DFT results

* intermetallic Zr<sub>2</sub>Co<sub>2</sub>Sn (P4/mbm, no. 127): PET-OMat-S (machine-learned potential) G<sub>VRH</sub> 55.38 GPa, E<sub>Hill</sub> 145.7 GPa, elastic stiffness coefficient c<sub>11</sub> 194.3 GPa, elastic stiffness coefficient c<sub>12</sub> 93.23 GPa, elastic stiffness coefficient c<sub>13</sub> 104.8 GPa, elastic stiffness coefficient c<sub>33</sub> 191.2 GPa
* Pd<sub>2</sub>Sn<sub>2</sub>Te<sub>7</sub>Se (P1, no. 1): PET-MAD-S 1.6 (machine-learned potential) G<sub>VRH</sub> 6.36 GPa, E<sub>Hill</sub> 17.60 GPa, highest phonon frequency at q = 0 for the cell used in the calculation 184.8 cm^-1, VRH Poisson's ratio 0.384, speed of sound (longitudinal, polycrystalline) 2.265 km/s, polycrystalline transverse sound velocity 0.982 km/s
* calcium manganese fluoride (CaMnF<sub>6</sub>) (C2/m, no. 12): PET-OMat-S (machine-learned potential) G<sub>VRH</sub> 26.07 GPa, E<sub>Hill</sub> 55.08 GPa, VRH Poisson's ratio 0.057, speed of sound (longitudinal, polycrystalline) 4.582 km/s, polycrystalline transverse sound velocity 3.141 km/s, Θ<sub>D</sub> (elastic) 400.7 K
* intermetallic HfTaNb (I4mm, no. 107): PET-MAD-S 1.6 (machine-learned potential) G<sub>VRH</sub> 35.69 GPa, E<sub>Hill</sub> 97.32 GPa, elastic stiffness coefficient c<sub>11</sub> 148.0 GPa, elastic stiffness coefficient c<sub>12</sub> 99.76 GPa, elastic stiffness coefficient c<sub>13</sub> 101.0 GPa, elastic stiffness coefficient c<sub>33</sub> 172.9 GPa
* Na2PdNiO4 (P2/m): PET-OMat-S (machine-learned potential) G<sub>VRH</sub> 63.88 GPa, E<sub>Hill</sub> 160.2 GPa, VRH Poisson's ratio 0.254
* Ti4NiGe3 (I4/mcm): PET-OMat-S (machine-learned potential) G<sub>VRH</sub> 71.97 GPa, E<sub>Hill</sub> 184.1 GPa, elastic stiffness coefficient c<sub>11</sub> 261.6 GPa, elastic stiffness coefficient c<sub>12</sub> 95.18 GPa, elastic stiffness coefficient c<sub>13</sub> 71.44 GPa, elastic stiffness coefficient c<sub>33</sub> 252.8 GPa
* CoAg (P-3m1): PET-OMat-S (machine-learned potential) G<sub>VRH</sub> 35.51 GPa, E<sub>Hill</sub> 97.21 GPa, elastic stiffness coefficient c<sub>11</sub> 194.9 GPa, elastic stiffness coefficient c<sub>12</sub> 115.7 GPa, elastic stiffness coefficient c<sub>13</sub> 77.23 GPa, elastic stiffness coefficient c<sub>33</sub> 187.4 GPa
* intermetallic Hf<sub>3</sub>CdHg<sub>2</sub>Ga<sub>6</sub> (C2/m, no. 12): MACE-MPA-0 (machine-learned potential) G<sub>VRH</sub> 40.73 GPa, E<sub>Hill</sub> 107.3 GPa, highest phonon frequency at q = 0 for the cell used in the calculation 179.1 cm^-1, HfHgGa<sub>2</sub>–HfCdGa<sub>2</sub> mixing energy (P4/mmm endmembers as reference) 0.591 meV/atom, VRH Poisson's ratio 0.317, speed of sound (longitudinal, polycrystalline) 3.714 km/s
* intermetallic WCo<sub>2</sub>Ni (I4/mmm, no. 139): PET-OMat-S (machine-learned potential) G<sub>VRH</sub> 113.8 GPa, E<sub>Hill</sub> 296.6 GPa, elastic stiffness coefficient c<sub>11</sub> 353.4 GPa, elastic stiffness coefficient c<sub>12</sub> 202.3 GPa, elastic stiffness coefficient c<sub>13</sub> 205.1 GPa, elastic stiffness coefficient c<sub>33</sub> 330.1 GPa
* Pb<sub>4</sub>SSe<sub>2</sub>Te (C2/m, no. 12): DFT (PBEsol) G<sub>VRH</sub> 28.63 GPa, E<sub>Hill</sub> 72.56 GPa, VRH Poisson's ratio 0.267, speed of sound (longitudinal, polycrystalline) 3.306 km/s, polycrystalline transverse sound velocity 1.863 km/s
* RbLiPdF6 (P312): WC G<sub>VRH</sub> 12.00 GPa, E<sub>Hill</sub> 31.67 GPa, elastic stiffness coefficient c<sub>11</sub> 45.59 GPa, elastic stiffness coefficient c<sub>12</sub> 21.49 GPa, elastic stiffness coefficient c<sub>13</sub> 20.83 GPa
* Nb2AsP (Cm): PET-MAD-S 1.6 (machine-learned potential) G<sub>VRH</sub> 94.66 GPa, E<sub>Hill</sub> 237.9 GPa, VRH Poisson's ratio 0.257
* ordered CuTe<sub>0.5</sub>Se<sub>1.5</sub> (Cc, no. 9): PET-OMat-S (machine-learned potential) G<sub>VRH</sub> 16.13 GPa, E<sub>Hill</sub> 42.12 GPa, VRH Poisson's ratio 0.305, speed of sound (longitudinal, polycrystalline) 3.166 km/s, polycrystalline transverse sound velocity 1.676 km/s, Θ<sub>D</sub> (elastic) 194.2 K
* intermetallic Ti<sub>4</sub>MoNi (P4/mmm, no. 123): EAM (force field) G<sub>VRH</sub> 48.55 GPa, E<sub>Hill</sub> 129.8 GPa, elastic stiffness coefficient c<sub>11</sub> 174.2 GPa, elastic stiffness coefficient c<sub>12</sub> 114.7 GPa, elastic stiffness coefficient c<sub>13</sub> 119.9 GPa, elastic stiffness coefficient c<sub>33</sub> 140.5 GPa
* Y<sub>6</sub>AsSb<sub>5</sub> (C2/m, no. 12): MACE-MPA-0 (machine-learned potential) G<sub>VRH</sub> 37.27 GPa, E<sub>Hill</sub> 92.65 GPa, VRH Poisson's ratio 0.243, speed of sound (longitudinal, polycrystalline) 4.360 km/s, polycrystalline transverse sound velocity 2.540 km/s, Θ<sub>D</sub> (elastic) 272.6 K
* TaNbW4Mo10 (P4/mmm): PET-OMAD-S (machine-learned potential) G<sub>VRH</sub> 96.64 GPa, E<sub>Hill</sub> 257.7 GPa, highest phonon frequency at q = 0 for the cell used in the calculation 266.1 cm^-1, NbW<sub>2</sub>Mo<sub>5</sub>–TaW<sub>2</sub>Mo<sub>5</sub> mixing energy (I4/mmm endmembers as reference) 0.207 meV/atom, VRH Poisson's ratio 0.334, speed of sound (longitudinal, polycrystalline) 5.444 km/s